compound; theory; remark; Ed (hopping, easiest direction) [eV]; E_exch, barrier for swapping with a top-layer atom [eV]
single adatom of Ru on Cu(111) with one quarter of its top-layer sites taken by Zr; r2SCAN+rVV10; "not checked against measurements; the adatom is metastable, as it's lower once it enters or rearranges the surface; the added element's arrangement is assumed"; 0.348; 0.737